First-principles data

| Crystal | Space group | System | Method | Remark | Result |
|---|---|---|---|---|---|
| Zn₂SrBa | R3m, #160 | neutral missing zinc atom (V_{Zn}) (site 2 of 2), 28-atom simulation cell | GGA-PBEsol | - | density of states within about 0.4 eV of the Fermi level 0.957 states/eV per atom |
| CuYSi | Pmmm, #47 | neutral missing yttrium atom (V_{Y}) (next to 4 Cu and 8 Si), 24-atom host supercell, chemical potentials taken from the elemental phases | HSE | doubtful: it includes the strain energy of another functional's geometry | formation energy 4.64 eV |
| pseudo-scheelite CsO₄I (001) | - | 7.2 Å thick | r²SCAN | - | ionization energy 7.69 eV |
| ZrSiC₂ | P3m1, #156 | - | WC | - | calculated widest gap near the Fermi level 0.856 eV; calculated gap between filled and empty levels 0.856 eV |
| Zn₂MgTe₃ (110) | C222₁, #20 | 11.8 Å thick | GGA-PBEsol | - | surface energy 0.42 J/m2 |
| Ir2Co3Ag | P3m1 | - | r²SCAN | - | density of states within about 0.2 eV of the Fermi level 0.648 states/eV per atom; spin polarisation near the Fermi level -38.68 %; largest spin moment on one atom 2.085 μB |
| In2PAs | P3m1 | neutral In-on-As antisite, 36-atom cell | WC | - | density of states within about 0.4 eV of the Fermi level 0.352 states/eV per atom |
| ScGeBiTe₄ | R3m, #160 | 2D sheet, 1-layer | DFT-LDA | - | cleavage energy 0.35 J/m2 |